Calculated properties

With r²SCAN, we obtain for Ni4PtSe8 (C2/m) a calculated band gap of 0.00 eV. With HSE06, we obtain for CsZnF4 (C2/c, #15) a calculated band gap of 1.85 eV. With HSE06, we obtain for Li3ScF6 (P-3c1, #165) a calculated band gap of 9.35 eV. With HSE06, we obtain for NaSbO2F2 (P21/c, #14) a calculated band gap of 4.54 eV. Calculations on Rb3PaS8 (I-42m, #121) with HSE06 yield a calculated band gap of 2.69 eV. With HSE06, we obtain for C11H8BrNO3 (P-1, #2) a calculated band gap of 2.59 eV. With r²SCAN, we obtain for V2Ir2GeSi (Pm, #6) a calculated band gap of 0.47 eV. Calculations on Rb2La2IrO7 (R-3c, #167) with HSE06 yield a calculated band gap of 2.23 eV.